r²SCAN+SOC gives trigonal PdCu in No. 156 (at the lattice parameters of RhPd) a density of states within about 0.2 eV of the Fermi level of 0.569 states/eV per atom and a mean Fermi velocity of 5.591 10⁵ m/s.